## Ge [Fd-3m], periodically ordered alloy containing 1 Bi_Ge per 16 Ge lattice sites, neutral Ge15Bi supercell, space group F-43m, uniaxial tension along [111], all other stress components relaxed
r2SCAN meta-GGA results
distance between the Ge-Ge neighbours that the load stretches most (at 0% tensile strain): 2.504 Å
distance between the Ge-Ge neighbours that the load stretches most (at 1% tensile strain): 2.519 Å
distance between the Ge-Ge neighbours that the load stretches most (at 2.5% tensile strain): 2.546 Å
distance between the Ge-Ge neighbours that the load stretches most (at 5% tensile strain): 2.598 Å
distance between the Ge-Ge neighbours that the load stretches most (at 7.5% tensile strain): 2.660 Å
distance between the Ge-Ge neighbours that the load stretches most (at 10% tensile strain): 2.731 Å